Computed values

compound & symmetry & case & theory & remark & log10 of the vacancies per host atom needed to trap half of the I (100 °C) & log10 of the vacancies per host atom needed to trap half of the I (400 °C) & log10 of the vacancies per host atom needed to trap half of the I (800 °C) \\
\hline
cubic AlIr & Pm$\bar{3}$m, cubic & bound I–vacancy pair, with the vacancy on the Al site, & r²SCAN+rVV10 on rescaled r²SCAN geometries & not checked against measurements; the real crystal is probably full of vacancies, unlike this ideal one; the small cell strains the interstitial, raising its energy & -98.1 & -54.3 & -34.0 \\